Crystal & Case & Theory & ⁷⁵As nuclear quadrupole coupling constant [MHz] & ηQ & Voronoi spin population of the atom [electrons] & l = 0 projected spin population in the atom's PAW sphere [electrons] & Local p-channel spin population (PAW-sphere projection) [electrons] \\
\hline
GaAs (gallium arsenide) & carbon at an interstitial site, charge +1, spin 1/2, about C2v symmetry, nucleus: As with 4 Ga at 2.36 to 2.48 Å, 3.53 Å from the atom with the most spin, mean of 2 alike & DFT-HSE06 & 41.8 & 0.31 & 0.025 & 0.002 & 0.014 \\